{"compound": "Tl2SnPbI6", "space_group": "P4/mmm", "method": "rSCAN", "calculated band-gap energy [eV]": 0.7}